DFT results

r²SCAN+D3(BJ) gives a neutral Li interstitial in HgCd6Se7 (R3m) (relative to the pure elements, supercell of 42 atoms) a formation energy of -0.64 eV.
MACE-MPA-0 (machine-learned potential) predicts that a neutral S-site vacancy (site 2 of 3) in Zn6S3Se2Te (P3m1) (relative to the pure elements, supercell of 36 atoms) has a formation energy of 3.61 eV.
MACE-MPA-0 (machine-learned potential) predicts that a neutral Na-on-Cu antisite in CuNaS (P63/mmc) (relative to the pure elements, supercell of 24 atoms) has a formation energy of -0.12 eV.
PET-MAD-S 1.6 (machine-learned potential) predicts that a neutral Sr-on-Ba antisite in BaSr2Cu (R3m) (28-atom cell, from the pure elements) has a formation energy of -0.02 eV.